1. InGaZnO₄ (amorphous, low density, 4.75 g/cm³), Zn atom (neighbours O at 1.91, 1.92 and 2.08 Å; nearest metal Ga at 2.82 Å; 1.88 Å from the defect) at an O vacancy (charge +1; the missing O was bonded to 1 In, 1 Ga and 1 Zn; nearest metals In at 1.7 Å, Zn at 1.9 Å, Ga at 2.7 Å, Zn at 2.9 Å and Zn at 3.6 Å): HSE06 on r²SCAN geometries (remark: a learned potential made the glass; this form is never the stable one in HSE06) net s spin on the atom (in its PAW sphere) 0.051 electrons, net p spin on the atom (in its PAW sphere) 0.049 electrons, net d spin on the atom (in its PAW sphere) 0.007 electrons